First-principles data

## rhombohedral W4Rh (space group No. 166)
vdW-DF-C09 results
D(E) averaged from about 0.2 eV below to about 0.2 eV above EF: 1.153 states/eV per atom

## β-PtAl
optB88-vdW results
D(E) averaged from about 0.2 eV below to about 0.2 eV above EF: 0.342 states/eV per atom
average vF: 9.397 10⁵ m/s

## rhombohedral CoNi2Cu (space group No. 166)
rev-vdW-DF2 results
D(E) averaged from about 0.2 eV below to about 0.2 eV above EF: 1.096 states/eV per atom
average vF: 3.042 10⁵ m/s
spin polarization around the Fermi energy: -67.71 %
maximum local spin moment: 1.634 Bohr magnetons

## monoclinic TiPtSSe3 (space group No. 6), +0.75% biaxial strain in the (100) plane
LDA results
D(E) averaged from about 0.2 eV below to about 0.2 eV above EF: 0.091 states/eV per atom

## VS2 (space group R3m)
r²SCAN+rVV10 results
D(E) averaged from about 0.2 eV below to about 0.2 eV above EF: 0.221 states/eV per atom
average vF: 1.409 10⁵ m/s
spin polarization around the Fermi energy: -73.35 %
maximum local spin moment: 0.965 Bohr magnetons

## hexagonal BaAl2Sn3 (space group No. 191), on the lattice of BaGa2Sn3
WC results
remark: doubtful
D(E) averaged from about 0.2 eV below to about 0.2 eV above EF: 0.493 states/eV per atom

## tetragonal Zn3Ga (space group No. 139)
TM results
D(E) averaged from about 0.2 eV below to about 0.2 eV above EF: 0.297 states/eV per atom
average vF: 13.77 10⁵ m/s

## tetragonal MgNbGa2 (space group No. 123)
r2SCAN results
D(E) averaged from about 0.2 eV below to about 0.2 eV above EF: 0.451 states/eV per atom
average vF: 6.067 10⁵ m/s
G_VRH: 62.21 GPa
E_VRH: 157.1 GPa
elastic stiffness c11: 168.0 GPa
elastic stiffness c12: 68.27 GPa

## hexagonal Na2AgAuTe2 (space group No. 187)
r2SCAN results
D(E) averaged from about 0.2 eV below to about 0.2 eV above EF: 0.026 states/eV per atom

## tetragonal ZrCuAg (space group No. 107), on the lattice of ZrPdAg
mBEEF results
D(E) averaged from about 0.2 eV below to about 0.2 eV above EF: 0.506 states/eV per atom
average vF: 2.279 10⁵ m/s

## monoclinic PtNiSe4 (space group No. 10)
OFR2 results
D(E) averaged from about 0.2 eV below to about 0.2 eV above EF: 0.420 states/eV per atom

## cubic MnPd2Pb (space group No. 225)
PBEsol results
D(E) averaged from about 0.2 eV below to about 0.2 eV above EF: 0.492 states/eV per atom
average vF: 6.200 10⁵ m/s
spin polarization around the Fermi energy: -8.02 %
maximum local spin moment: 4.043 Bohr magnetons

## CaAuSi (space group Pmma)
optPBE-vdW results
remark: doubtful
D(E) averaged from about 0.2 eV below to about 0.2 eV above EF: 0.302 states/eV per atom

## ZrIrPtAu (space group Pmmm)
LDA results
D(E) averaged from about 0.2 eV below to about 0.2 eV above EF: 0.115 states/eV per atom

## rhombohedral AuPd2Sn2Sb (space group No. 166), on the lattice of AuIn2Sn2Sb
r2SCAN results
remark: doubtful
D(E) averaged from about 0.2 eV below to about 0.2 eV above EF: 0.518 states/eV per atom

## tetragonal PtAu2Zn (space group No. 123)
PBEsol results
D(E) averaged from about 0.2 eV below to about 0.2 eV above EF: 0.166 states/eV per atom
average vF: 7.638 10⁵ m/s
G_VRH: 59.79 GPa
E_VRH: 162.3 GPa
elastic stiffness c11: 247.8 GPa
elastic stiffness c12: 154.1 GPa

## cubic CaYZn4 (space group No. 216)
PBEsol results
D(E) averaged from about 0.2 eV below to about 0.2 eV above EF: 0.437 states/eV per atom
G_VRH: 40.83 GPa
E_VRH: 101.7 GPa
elastic stiffness c11: 114.3 GPa
elastic stiffness c12: 42.74 GPa
elastic stiffness c44: 44.60 GPa

## tetragonal Ti2NbBi (space group No. 123)
HSE12s results
D(E) averaged from about 0.2 eV below to about 0.2 eV above EF: 0.690 states/eV per atom
average vF: 3.798 10⁵ m/s
G_VRH: 68.52 GPa
E_VRH: 176.0 GPa
elastic stiffness c11: 220.2 GPa
elastic stiffness c12: 96.95 GPa

## tetragonal AuPd2In (space group No. 139)
r²SCAN+D3(BJ)-ATM results
D(E) averaged from about 0.2 eV below to about 0.2 eV above EF: 0.252 states/eV per atom

## rhombohedral LaNi2Si (space group No. 166)
r2SCAN results
D(E) averaged from about 0.2 eV below to about 0.2 eV above EF: 0.608 states/eV per atom
average vF: 4.590 10⁵ m/s

## rhombohedral Ti2CAs (space group No. 160)
PBEsol results
D(E) averaged from about 0.2 eV below to about 0.2 eV above EF: 0.593 states/eV per atom
average vF: 3.924 10⁵ m/s
G_VRH: 78.49 GPa
E_VRH: 205.1 GPa
Drude plasma energy ħω_p averaged over directions: 4.655 eV
in-plane Drude plasma frequency: 4.411 eV

## trigonal CuGaSe2 (space group No. 156), on the lattice of CuInSe2
optB88-vdW results
D(E) averaged from about 0.2 eV below to about 0.2 eV above EF: 0.246 states/eV per atom

## In2Au2Ag (space group P-3m1)
LDA results
D(E) averaged from about 0.2 eV below to about 0.2 eV above EF: 0.270 states/eV per atom

## cubic TiCo2In (space group No. 225), on the lattice of HfCo2In
WC results
D(E) averaged from about 0.2 eV below to about 0.2 eV above EF: 0.512 states/eV per atom
average vF: 3.371 10⁵ m/s
spin polarization around the Fermi energy: 42.32 %
maximum local spin moment: 0.837 Bohr magnetons